First-principles data

magnesium aluminate (space group I41/amd) by DFT-r2SCAN -> magnetic moment 0.00 μB/atom
Mg35Mn4GeO40 (space group C2/m) by r²SCAN+U -> magnetic moment 0.00 μB/atom
VCo3Si4 (space group R3) by DFT-r2SCAN -> magnetic moment 0.00 μB/atom
NaCa12Sn4SbTe18 (space group P4mm) by DFT-r2SCAN -> magnetic moment 0.00 μB/atom
Zr2SnO5 (space group Pca21) by DFT-HSE06 -> magnetic moment 0.00 μB/atom
BeAl2SiP4 (space group I-42m) by DFT-r2SCAN -> magnetic moment 0.00 μB/atom
Pb8Tb18ZnI18 (space group P-3m1) by r²SCAN+rVV10 (remark: 4f moments left out) -> magnetic moment 0.04 μB/atom
Pb8Zr7TcO24 (space group R3) by DFT-r2SCAN (remark: the magnetic order is undecided) -> magnetic moment 0.07 μB/atom
Hf2N2Te (space group Immm) by HSEsol -> magnetic moment 0.00 μB/atom
PmCd2F7 (space group I4/m) by r²SCAN+rVV10 (remark: 4f moments left out) -> magnetic moment 0.00 μB/atom
Nb2Ga2GeSi (space group Amm2) by DFT-r2SCAN -> magnetic moment 0.00 μB/atom
Ba24LaO25 (space group I4/m) by SCAN -> magnetic moment 0.00 μB/atom
NaCaSb (space group P-62m) by r²SCAN+rVV10 -> magnetic moment 0.00 μB/atom
YNi2Cu3 (space group Imm2) by DFT-PBEsol -> magnetic moment 0.00 μB/atom
Co6AlGe (space group P4/mmm) by DFT-r2SCAN -> magnetic moment 1.15 μB/atom
tricopper arsenide (space group P63/mmc) by r²SCAN+rVV10 -> magnetic moment 0.00 μB/atom
Y5SiSe4 (space group Immm) by DFT-r2SCAN -> magnetic moment 0.00 μB/atom
HfAs2O5 (space group Pbcn) by DFT-r2SCAN -> magnetic moment 0.00 μB/atom
barium hexathiohypodiphosphate (space group P21/c) by DFT-r2SCAN -> magnetic moment 0.00 μB/atom
NbOs (space group P4/mmm) by DFT-r2SCAN -> magnetic moment 0.00 μB/atom
clinoenstatite-type magnesium metagermanate by r²SCAN+rVV10 -> magnetic moment 0.00 μB/atom
Hf2NSe2 (space group R-3m) by vdW-DF-cx -> magnetic moment 0.00 μB/atom
AgInSi2O6 (space group C2/c) by DFT-r2SCAN -> magnetic moment 0.00 μB/atom
Ti3Mo3Te2Se5S5 (space group Cm) by DFT-r2SCAN -> magnetic moment 0.00 μB/atom